| Compound | Space group | Case | Functional | Remark | Result |
|---|---|---|---|---|---|
| Pt<sub>2</sub>Cu | - | (0001)-oriented film, around 13 angstroms thick, outermost platinum swapped out for palladium | HSE06 | - | computed electronic band gap 0.00 eV |
| LaCu<sub>6</sub>In<sub>6</sub> | C2/m, monoclinic | Mn<sub>Cu</sub> center (site 1 of 2), 1 in every 12 substituted | PBEsol | - | electronic DOS in a window of about ±0.4 eV centered on the Fermi energy 0.347 states/eV per atom; electron spin polarization in an energy window around E<sub>F</sub> -19.08 %; total magnetization of the cell 3.564 μ_B; max. atomic spin moment m<sub>s</sub> 3.514 μ_B |
| CsSc3Cu2Te6 | C2/m | neutral Sc vacancy (6-fold site), 36-atom cell | r2SCAN | - | computed maximum bandgap in the neighbourhood of the Fermi energy 0.531 eV; computed energy gap between occupied and unoccupied states 0.000 eV |
| MgLa<sub>2</sub>IrO<sub>6</sub> | - | (010)-oriented film, approximately 8 Å thick | HSE06 | - | total magnetic moment per atom 0.10 μB/atom |
| BaAgSi | Immm, orthorhombic | - | r2SCAN | - | formation energy per atom -0.37 eV/atom |
| Cs<sub>4</sub>Cl<sub>3</sub>Br | Pm-3m, cubic | Se<sub>Br</sub> center, 1 in every 4 substituted | PBEsol | - | total magnetization of the cell 1 μ_B; max. atomic spin moment m<sub>s</sub> 0.796 μ_B |
| Y<sub>3</sub>Cu<sub>4</sub>Zn<sub>2</sub>(110) surface | C2/m, monoclinic | film thickness 11.6 Å | r2SCAN | - | vacuum work function 3.54 eV |
| MgSnPAs | I212121 | - | r2SCAN | - | a-axis lattice constant 5.960 Å; lattice parameter b 6.031 Å; c lattice constant 11.70 Å |
| Sn3Br2I4 | P-3m1 | neutral Li interstitial, 36-atom cell | rVV10 | doubtful | total magnetization of the cell 0.366 μ_B; max. atomic spin moment m<sub>s</sub> 0.059 μ_B |
| CrPd<sub>4</sub>(001) surface | I4/m, tetragonal | film thickness 5.8 Å | HSE06 | not the ground state | vacuum work function 4.71 eV |
| SnGe7 | Pm | neutral Sn vacancy (site 1 of 2), 32-atom cell | LDA | - | electronic DOS in a window of about ±0.4 eV centered on the Fermi energy 0.167 states/eV per atom |
| Hg<sub>3</sub>Zn<sub>5</sub>S<sub>5</sub>Se<sub>3</sub> | P3m1, trigonal | neutral v<sub>Se</sub> center (next to 4 Zn), 48-atom supercell | r2SCANh | - | computed maximum bandgap in the neighbourhood of the Fermi energy 0.899 eV; computed energy gap between occupied and unoccupied states 0.899 eV |